First-principles data

DFT (r2SCAN) run on extra H atom at an interstitial site in an m-HfO₂(010) stack between TiN(001) electrodes, O-enriched by 3.7 per nm², d = 2.2 Å from the electrode's outermost plane, interface 1, 9.4×10¹³ cm^-2 (remark: one site in one model) finished: number of Bader electrons that the electrode gains from the defect = 0.48, length of the H atom's shortest bond, to O = 0.970 Å, Bader charge of the H atom = 0.60 e